{"compound": "RuO2 adsorbed on Ru(0001) precovered with 3.9 C per nm²", "system": "1.02 nm² cell", "method": "r²SCAN+rVV10//rev-vdW-DF2", "remark": "the same calculation in rev-vdW-DF2 missed its lab check on clean surfaces; the search may have missed a lower arrangement of the layer", "adsorbate binding energy (negative = attractive) [eV]": -4.98, "ΔE_ads relative to the clean surface (positive = weaker adsorption) [eV]": 0.53}